PET-OMat-S (machine-learned potential) run on AgLaNiZn [R3m] (remark: without LO-TO splitting) finished: highest-frequency Γ mode without LO–TO splitting = 185 cm-1